First-principles data

DFT (PBEsol) run on L12 Pd₃Au (No. 221) finished: net magnetization = 0.00 Bohr magnetons per atom
r2SCAN+rVV10 run on BiBr (C2/m) finished: maximum eigenvalue of the hole effective-mass tensor = 1.00 m_0, energy separation between the highest and second-highest valence bands at the VBM k-point = 0.25 eV, smallest vertical gap to the next band up among states near the conduction band edge = 0.24 eV, minimum splitting between the top two valence bands near the VBM = 0.16 eV, mean effective mass m* of the heavier charge carrier = 0.59 m_0